VNbGe4 (space group C2/m) by r2SCAN => density ρ 7.799 g cm⁻³, average distance from each atom to its closest neighbor 2.688 angstrom, lattice parameter a 8.995 angstrom, length of lattice vector b 3.328 angstrom, unit-cell parameter c 6.648 angstrom, cell angle beta (conventional cell) 111.6 deg
LiPd2Cu9 (space group P-3m1) by r2SCAN => calculated energy gap 0.00 eV
ReB2-type osmium diboride by mBEEF => E_f -0.11 eV atom⁻¹
Cu2SnSTe2 (space group Cmc21) by PBEsol => density of states within about 0.4 eV of the Fermi energy 0.333 states/eV per atom, maximum zone-centre phonon frequency ω_max of the modelled cell 295.8 cm-1
calcium pyrovanadate (space group P-1), uniaxially strained by +3% along [010], zero transverse strain by PET-OMat-S (machine-learned potential) => energy relative to the unstrained structure 4.929 meV/atom, axial stress under uniaxial loading (tensile positive) 3.712 GPa
Hf3Zr2TiSn2 (space group Fmmm) by PBEsol => E_f -0.33 eV atom⁻¹
C15b MgSnCu4 by r2SCAN+SOC => atomic volume 14.2 Å³/atom
SrMgZn (space group P4/nmm) by vdW-DF3-opt2 => E_f -0.20 eV atom⁻¹
ZrRh2Cu (space group P4/mmm) by r2SCAN+SOC => calculated energy gap 0.00 eV
Mg2CdZnS4 (space group P3m1) by PET-OMat-S (machine-learned potential) => single-crystal elastic constant C44 18.28 GPa, isotropic Poisson ratio (VRH) 0.338, polycrystalline longitudinal sound velocity 5.146 km s⁻¹, polycrystalline transverse sound velocity 2.546 km s⁻¹, ΘD (elastic) 298.6 K
Sr2MnPbTe4 (space group P2/m) by optPBE-vdW => atomic volume 34.4 Å³/atom
B2NP (space group P-4m2), biaxially strained by +1.2% in the (110) plane by PBEsol => lowest q = 0 optical phonon frequency ν_opt (minus sign if imaginary) 253.2 cm-1, isotropic average of the lattice thermal conductivity tensor at room temperature 79.18 W/mK, lattice thermal conductivity κ⊥ (normal to c) at room temperature 86.40 W/mK, κL,c(300 K) 64.73 W/mK, Tr(κL)/3 at room temperature with zero isotopic mass variance 83.33 W/mK
BaRh3B2 (space group P6/mmm) by HSE06 => E_f -0.61 eV atom⁻¹
FeGa2Si (space group P63/mmc), -2.4% biaxial strain in the (0001) plane by vdW-DF3-opt1 => calculated energy gap 0.00 eV
BaRaCaWO6 (space group F-43m) by PBEsol => E_f -2.89 eV atom⁻¹
LiRuBi2O6 (space group R3) by HISS (remark: not the ground state; doubtful) => calculated energy gap 2.32 eV
LiGaSSe (space group I212121), biaxially strained by -2% in the (010) plane by SevenNet-0 (machine-learned potential) => lowest q = 0 optical phonon frequency ν_opt (minus sign if imaginary) 81.75 cm-1
VP4 (space group C2/c), -2.4% biaxial strain in the (100) plane by r2SCAN => lowest q = 0 optical phonon frequency ν_opt (minus sign if imaginary) 164.8 cm-1
Rb5AuI4 (space group I4/mmm) by r2SCAN => E_f -1.52 eV atom⁻¹
AgScMnCl6 (space group P312), with the lattice vectors of KScMnCl6 by HSE06 => lowest q = 0 optical phonon frequency ν_opt (minus sign if imaginary) -56.22 cm-1
Nb2WVC4 (space group Cm) by PBEsol => lowest q = 0 optical phonon frequency ν_opt (minus sign if imaginary) 136.6 cm-1, total EPC strength λ 0.643, electron MFP at room temperature 2.414 nm
SrNi2Si2N (space group I4/mmm) by PBEsol+DMFT => largest long-lived d-shell local moment in the paramagnetic state 0.056 μ_B, instantaneous d-shell moment (maximum over sites) 0.973 μ_B, quasiparticle mass renormalization 1.162
Y2Tl2SSe3 (space group P3m1) by PET-OMAD-S (machine-learned potential) (remark: without LO-TO splitting) => ω_max(Γ) 259 cm-1
C16 Zr2Ni (space group I4/mcm) by PBEsol => density of states within about 0.4 eV of the Fermi energy 1.107 states/eV per atom, maximum zone-centre phonon frequency ω_max of the modelled cell 225.0 cm-1
Li2Ga2SSe3 (space group C2) by PBEsol => atomic volume 22.1 Å³/atom
NaCl-type zinc selenide, biaxially strained by +1% in the (001) plane by r2SCAN => density of states within about 0.2 eV of the Fermi energy 0.278 states/eV per atom, Fermi velocity averaged over the Fermi surface 4.095 10⁵ m/s, energy relative to the unstrained structure 1.492 meV/atom, mean in-plane stress (negative in compression) 1.257 GPa
VTl2F4 (space group I4/mmm) by LDA => net magnetic moment μ 0.39 μB per atom
La2In2O2Se3S (space group Pmc21) by TASK => hole eff. mass (directional harmonic avg.) 1.281 m₀
Mg2SnGeN4 (space group Pc) by PET-OMAD-S+D3(BJ) (machine-learned potential) => bulk modulus K 145 GPa
Ge5Si3 (space group Cm), biaxially strained by +2% in the (010) plane by r2SCAN => lowest q = 0 optical phonon frequency ν_opt (minus sign if imaginary) 77.67 cm-1
Ta2RhAl3 (space group P63/mmc) by HSE06 => E_f -0.68 eV atom⁻¹
Sr4AsP11 (space group P1) by r2SCAN+D4+SOC => atomic volume 23.5 Å³/atom